Simulation summary

Task: estimate the hybrid DFT (HSE06) result for O-site N neighboring O-site N (NO–NO) in ferroelectric orthorhombic HfO₂ (charge +1, spin 1/2, on the O site with 3 Hf at a mean 2.10 Å and the O site with 3 Hf at a mean 2.10 Å, about C1 symmetry, nucleus: N with 1 N at 1.37 Å and 2 Hf at 2.05 to 2.16 Å, part of the defect and with the most spin) (remark: the electron may be partly the host's own).
Answer: p-orbital spin population in the atom's PAW sphere 0.368 electrons

Q: What does r²SCAN+rVV10//rev-vdW-DF2 give for CCH₂NH₂(ads) → CCHNH₂(ads) + H(ads) on CoSi₂(110) with mixed Co/Si termination (remark: not checked against measurements)?
A: The energy change of the surface reaction, each species adsorbed on its own is 0.29 eV.

Q: What does rev-vdW-DF2//r²SCAN+rVV10 give for the etch step CH2F2(g) → CH2F (on 1 O and 1 Zn) + F (on 1 Zn), with the surface's Zn-O formed, and Zn-O parted (CH2F2 breaking its C-F bond) on bare wurtzite ZnO(10-10) (1.34 nm² cell) (remark: not checked against measurements)?
A: The forward barrier from the adsorbed state is 1.35 eV, the energy of the transition state with respect to the infinitely separated reactants is 0.84 eV and the Ea,rev is 2.22 eV.

Task: estimate the r²SCAN+rVV10 result for the band of the symmetric Si-C stretch of CH3 bonded to Si (mixed with the symmetric Si-O stretch of O bonded to two Si; one mode per cell) at the reacting site before the step O-SiMe3* + InMe3 → O-InMe2* + SiMe4 (earlier: SiMe3(NMe2) binds at O-H and loses NMe2 as HNMe2) on hydroxylated (101) face of α-cristobalite SiO₂ with 4.9 OH nm⁻² present as single silanols (lateral cell size 1.6 nm²) (remark: less sure, as it couples to atoms that were held).
Answer: assigned motion's contribution to the vibrational band 72 %

Task: estimate the r²SCAN+rVV10 result for the band of the twist of NH2 bonded to Hf and Si (mixed with the wag of NH2 bonded to Hf and Si; the higher in wavenumber of 2 such; one mode per cell) at the reacting site before the step N-H* + N-Hf(NH2)3* → (N)2Hf(NH2)2* + NH3 (earlier: HfCl4 binds at N-H and loses Cl as HCl, then NH3 replaces the grafted group's Cl with NH2, releasing HCl (three times)) on β-Si₃N₄(0001) surface terminated with 6.0 NH₂ and 6.0 NH per nm² (lateral cell size 1.5 nm²) (remark: such values missed their lab check in r2SCAN+rVV10).
Answer: wave number (harmonic) 1034 cm^-1

Q: What does DFT (r2SCAN) give for an In atom (bonded to 4 O; 3.47 Å from the defect) at an O vacancy holding two H (charge 0; as two H on metals; the missing O was bonded to 3 In; nearest metals In at 1.8 Å, In at 2.2 Å, In at 2.3 Å, In at 3.1 Å and In at 3.3 Å) in amorphous In-Zn oxide (In:Zn = 5:1) (remark: not checked against measurements; a learned potential made the glass; includes a lasting rearrangement of the glass; with the core hole its sign may differ)?
A: The In 1s binding energy shift without final-state effects, relative to the In average in the defect-free film is -0.02 eV and the defect-induced initial-state shift in the In 1s binding energy of the same atom is 0.02 eV.

Task: estimate the DFT (r2SCAN) result for heavily magnesium-doped InAlP₂ (P-4m2) with 12.5% indium-site substitution (1.4×10²¹ cm⁻³) (neutral dopants arranged periodically in an ordered alloy, cell fixed to the undoped r2SCAN cell) (remark: not checked against measurements).
Answer: spin-orbit-induced change in the band-filling energy Ev − EF of the undoped host at equivalent rigid-band hole doping 0.026 eV

Task: estimate the DFT (r2SCAN) result for an In atom (bonded to 4 O and 1 H; to 5 O without the defect; 1.84 Å from the defect) at an O vacancy holding two H (charge 0; as two H on metals; the missing O was bonded to 2 In and 1 Zn; nearest metals Zn at 1.8 Å, In at 1.9 Å, In at 2.4 Å, In at 3.1 Å and Zn at 3.6 Å) in amorphous In-Zn-O with In:Zn = 1:2 (remark: such values missed their lab check, which had only other elements; a learned potential made the glass).
Answer: ¹¹⁵In quadrupole coupling C_Q (eQV_zz/h) -197 MHz and asymmetry parameter of the nuclear quadrupole interaction 0.56

Task: estimate the harmonic transition-state theory on rev-vdW-DF2 result for AlI₃* + CuI* → AlI₄* + Cu* over Al/Cu-terminated η2-CuAl(001), axes labelled so that b < c < a (remark: this method missed its lab check on barriers; only an estimate, as no saddle converged; further bonds break past the saddle).
Answer: base-10 logarithm of the per-site forward rate constant in s⁻¹ at 200 °C and unit coverages 2.1, base-10 logarithm of the per-site forward rate constant in s⁻¹ at 300 °C and unit coverages 4.0, base-10 logarithm of the per-site forward rate constant in s⁻¹ at 400 °C and unit coverages 5.3 and log10 of the reverse reaction rate per site in s⁻¹ at unit coverages and 300 °C 7.2

Q: What does hybrid DFT (HSE06) give for Nb on Mo's site beside P on S's site in free-standing monolayer 2H-MoS₂ (remark: not checked against measurements)?
A: The E_bind for neutral defects (isolated defects minus complex) is -0.04 eV.

Q: What does DFT-PBEsol give for wz-AlN:Zn,Hf with 8.33% Zn and 8.33% Hf as percentages of all cation sites ((0001) film biaxially strained by +2%, one Al₄₀Zn₄Hf₄N₄₈ SQS, P reversal in 48 f.u., lowest path found, path unconstrained) (remark: not checked against measurements)?
A: The ferroelectric switching barrier is 68.5 meV per formula unit.

Task: estimate the r²SCAN+rVV10 with PBEsol's Born charges and ε∞ result for rock-salt MgO with 1 Zr on Mg sites and 1 Mg vacancy in a 16-formula-unit supercell (most stable ordering found, relaxed to zero stress, space group I4/mmm, pc axes ordered a ≤ b ≤ c, single domain at 0 K, clamped lattice) (remark: this method missed its lab check; r2SCAN+rVV10 misses the rise in permittivity seen in real (Be,Mg)O films).
Answer: orientationally averaged static dielectric constant 11.3, zero-frequency relative permittivity along a 11.2, static relative permittivity along the b axis 11.2 and static k value in the c direction 11.5